First-principles data

r2SCAN gives hexagonal LuCo$_5$ [P6/mmm] an E$_{form}$ of -0.1 eV per atom.
PBE predicts that hexagonal LaSeCl [P-62m] has an E$_{form}$ of -2.1 eV per atom.
HSE06 gives tetragonal Rb$_2$HfF$_6$ (rubidium hexafluorohafnate) [I4/m] an E$_{form}$ of -3.5 eV per atom.
r2SCAN gives orthorhombic Ti$_3$Ta$_2$Ni$_2$B$_{11}$ [Imm2] an E$_{form}$ of -0.7 eV per atom.
r2SCAN gives tetragonal BeB$_2$S$_4$ [P4$_2$/m] an E$_{form}$ of -0.6 eV per atom.
r2SCAN+U predicts that triclinic FeVO(PO$_4$) [P-1] has an E$_{form}$ of -2.3 eV per atom.
r2SCAN+rVV10 predicts that trigonal In$_2$VTe$_4$ [P-3m1] has an E$_{form}$ of -0.5 eV per atom.
PBE gives hexagonal Mn$_2$Zn [P6/mmm] an E$_{form}$ of 0.1 eV per atom.
PBE gives tetragonal TaMo$_2$Ge$_3$Si$_3$ [P4/nmm] an E$_{form}$ of -0.3 eV per atom.
r2SCAN+rVV10 predicts that monoclinic Ca$_3$U$_2$O$_9$ [C2/c] has an E$_{form}$ of -3.4 eV per atom.
HSEsol predicts that K2NiF4-type barium orthostannate has an E$_{form}$ of -2.5 eV per atom.
r2SCAN predicts that monoclinic ScTiSi$_2$ [P2$_1$/m] has an E$_{form}$ of -0.8 eV per atom.
r2SCANh gives rhombohedral K$_3$Li(NO$_3$)$_4$ [R3m] (no spin) an E$_{form}$ of -1.0 eV per atom.
r2SCAN predicts that orthorhombic ScB$_2$C$_2$ [Pbam] has an E$_{form}$ of -0.5 eV per atom.
r2SCAN+rVV10 gives Cs2CdSnPo4 [I-42m, #121] an E$_{form}$ of -0.7 eV per atom.
PBE gives hexagonal Tm$_2$NiAs$_2$ [P6$_3$/mmc] an E$_{form}$ of -1.2 eV per atom.
r2SCAN+U predicts that rhombohedral WCl$_3$ (tungsten(III) chloride) [R-3c] has an E$_{form}$ of -1.0 eV per atom.
r2SCAN predicts that LiMg2PS [P3m1] has an E$_{form}$ of -1.1 eV per atom.
r2SCAN gives orthorhombic CuMnSeI [I2$_1$2$_1$2$_1$] an E$_{form}$ of -0.5 eV per atom.
r2SCAN gives orthorhombic RbMg$_8$Se$_8$Br [Pmc2$_1$] an E$_{form}$ of -1.5 eV per atom.
r2SCAN gives α-copper(II) orthovanadate an E$_{form}$ of -1.7 eV per atom.
r2SCAN gives orthorhombic SrCuCrF$_7$ [Imma] an E$_{form}$ of -3.0 eV per atom.
r2SCAN predicts that tetragonal EuRhAsH [P4/nmm] has an E$_{form}$ of -0.9 eV per atom.
r2SCAN gives HfSn2O6 [P-31m] an E$_{form}$ of -2.4 eV per atom.
r2SCAN+U gives monoclinic K$_2$MnO$_3$ [C2/c] an E$_{form}$ of -1.8 eV per atom.
r2SCAN gives SrLaTiMoO6 [P-1] an E$_{form}$ of -3.1 eV per atom.
r2SCAN+rVV10 predicts that orthorhombic ZrSnSe$_3$ [Pnma] has an E$_{form}$ of -1.1 eV per atom.
r2SCAN+rVV10 gives Cs2Tl3I5Br2 [Amm2] an E$_{form}$ of -1.0 eV per atom.
r2SCAN predicts that rhombohedral HfNbN$_2$ [R-3m] has an E$_{form}$ of -1.5 eV per atom.
HSE06 predicts that rhombohedral AgYTe$_2$ [R-3m] has an E$_{form}$ of -1.1 eV per atom.
PBE gives Cs2AuP [Cmcm] an E$_{form}$ of -0.5 eV per atom.
r2SCAN+rVV10 predicts that orthorhombic BaAuSeF [Cmme] has an E$_{form}$ of -2.3 eV per atom.